Calculated properties

Formula	Symmetry	expt.	Functional	Result
Ge2TeI2	P-3m1, #164	-	r²SCAN+D4	DOS effective mass of electrons m_de 3.41 m_e; minimum energy separation to the next conduction band for states near the CBM 0.00 eV; effective electron mass m_n* in the direction of lowest mass 0.55 m_e; heaviest principal electron mass 5.92 m_e; CB to CB+1 separation ΔE at the CBM k-point 0.05 eV; hole DOS mass 0.46 m_e
ErSc3O6	R3, #146	-	r²SCAN	cell volume per atom 12 Å^3/atom
PbBi6Te10	R-3m, #166	formation enthalpy = -333 kJ/mol (298 K)	HSE06+D3	formation energy per atom -0.3 eV/atom
LuYAg2	Fm-3m	-	r²SCAN	cell volume per atom 23 Å^3/atom
W2O3Cl6	Cmm2, #35	-	r²SCAN+D4	cell volume per atom 26 Å^3/atom
PtTl4	Im-3m, #229	-	GGA-PBEsol	cell volume per atom 28 Å^3/atom
BaSrNi4P4	P4/mmm	-	r²SCAN	magnetization M 0.0 μB/atom
Mg2TiS4	Cmmm, #65	-	r²SCAN with independent particles and r²SCAN's gap	ε_∞ (IPA) 8.78; spread in the absorption edge across light polarizations 0.38 eV
YAsTe	I4/mmm, #139	-	r²SCAN+rVV10, from the Fermi surface	mean free-carrier plasma frequency ω_pl 4.46 eV
Zr2BeB3	Pmm2, #25	-	GGA-PBEsol	ω_log 41.2 meV; product λ⟨ω²⟩ of EPC constant and mean square phonon frequency 841 meV²
Cs2NaS	P4/nmm	-	r²SCAN	magnetization M 0.0 μB/atom
ThMn2Al3	P6/mmm	-	r²SCAN	cell volume per atom 18 Å^3/atom